carbon bisulfide (CS2) [R-3c, rhombohedral] by PBEsol -> calculated band-gap energy 2.8 eV
AlAs2Ga [Cm, monoclinic] by LAK -> calculated band-gap energy 1.8 eV
GaPt2Sc3 [Immm, orthorhombic], +1% biaxial strain in the (010) plane by r2SCAN -> calculated band-gap energy 0.0 eV
DyPtPb [F-43m], on the lattice of DyAuPb by LDA -> calculated band-gap energy 0.0 eV
C3Ga2Hf5 [R-3m, rhombohedral], +1.6% biaxial strain in the (10-10) plane by PBEsol -> calculated band-gap energy 0.0 eV
Ag2BaGeS3Se [P2_1, monoclinic], -1% biaxial strain in the (100) plane by HSE06 -> calculated band-gap energy 1.6 eV
anti-La2O3-type trimagnesium dinitride, +3% biaxial strain in the (11-20) plane, other dimensions held by TM -> calculated band-gap energy 1.4 eV; vs measured: unstrained Mg3N2 (anti-bixbyite, Ia-3): band gap 2.8 eV
S [P21/c], -1% biaxial strain in the (010) plane by revM06 -> calculated band-gap energy 5.0 eV; vs measured: unstrained S (Fddd): band gap 2.6 eV (300 K)